According to MACE-MPA-0 (machine-learned potential), Mg₂O₅Zn₃ (Imm2) (remark: without LO-TO splitting) has a top optical phonon of 563 cm⁻¹. At the PBE+rVV10L level, Al₄SSe₃ (P3m1) shows a mean electron mass of 0.48 electron masses. At the LDA level, Cd4As2Se (P-6m2) shows an energy of formation of -0.06 eV per atom. At the PBEsol level, N₂NbZr (P4/mmm) (-1.5% isotropic strain within the (001) plane) shows a volume of 10.8 Å³ per atom. According to PBEsol, InGa2Al2N5 (R3m) (+3% uniaxial strain along [1-100]) has a lattice constant a of 3.273 Å, a lattice constant c of 39.48 Å, a density of 5.251 g/cm³, a mean distance to the nearest neighbour of 1.935 Å, a shortest distance from Al to its first shell of neighbours of 1.864 Å and a longest distance from Al to its first shell of neighbours of 1.973 Å. At the CHGNet 0.3.0 (machine-learned potential) level, Ga2AlN3 (P3m1) (-1.5% uniaxial strain along [11-20]) shows an energy relative to the unstrained cell of 1.525 meV/atom and a uniaxial stress, positive in tension of -2.927 GPa. At the MACE-MPA-0 (machine-learned potential) level, N₃Sc₂Y (P3̄m1) shows a bulk modulus of 187 GPa. At the r2SCAN level, Al₅As₃GaSb₃ (P3m1) shows a calculated smallest direct gap of 0.285 eV. According to HSE06, TiO2 (P6222) has a calculated smallest direct gap of 5.074 eV. In the lab, TiO2 (anatase, I41/amd) shows a smallest direct gap of 3.5 eV. At the PBE level, HfN₆Ta₃Ti₂ (Pmm2) (uniaxial strain ε = -1.5% along [001]) shows a longest distance from Ti to its first shell of neighbours of 2.244 Å and a mean transverse strain of 0.488 %. According to PET-MAD-S 1.6 (machine-learned potential), Ge₂N₄Sn (Imma) has a volume of 11.0 Å³ per atom. According to RPBE, VS (Cmcm) (remark: doubtful: a missing or small moment may come from starting with too little spin, or none) has a density of states within about 0.4 eV of the Fermi level of 0.857 states/eV per atom.